Computed values

Compound	Space group	Functional	Optical dielectric constant (real part, 633 nm)	Imaginary part of the dielectric function at 633 nm
Hf2Pt9Zn	P4/mmm	r2SCAN	20	39
hexagonal Mg5Au3In	P6_3/mcm	r2SCAN	-25	15
monoclinic La2IrZn3	Cm	r2SCAN	-5.3	18
rhombohedral Mg4PdPt3	R-3m	r2SCAN	-11	13
tetragonal V2Rh9Ir	P4/mmm	r2SCAN	-22	52
tetragonal ordered Au3In0.75Ga0.25	P4/mmm	r2SCAN	-15	12
tetragonal NiCu4Zn5	P4/mmm	r2SCAN	-14	5.8
monoclinic MgPtAl3	P2_1/m	r2SCAN	-11	22